Calculated properties

Cu on Zn's site next to a vacancy of O in wurtzite ZnO [P63mc] (charge 0, spin 1/2, about Cs symmetry, nucleus: Cu with 3 O at 1.91 to 1.95 Å, part of the defect and with the most spin) was studied in r2SCAN on HSE06 geometries (remark: not checked against measurements; this charge is never the stable one; the sign means little, as η is near 1), where its CQ(⁶³Cu) equals 62.9 MHz.

Within DD-PBE0 on HSE06 geometries, Ca on Al's site next to interstitial Cu in α-Al2O3 [R-3c] (charge -1, spin 1/2, about C3 symmetry, nucleus: Cu with 6 O at 2.10 to 2.24 Å and 1 Al at 2.14 Å, part of the defect, 2.14 Å from the atom with the most spin) (remark: not checked against measurements; this charge is never the stable one) is found to have a CQ(⁶³Cu) of -11.5 MHz.